| Formula | Space group | Functional | ΔE_mix vs. P21/c La2OSe2 and P21/c La2OS2 [meV per atom] |
|---|---|---|---|
| La8O4SeS7 | #1 | DFT (PBEsol) | 4.478 |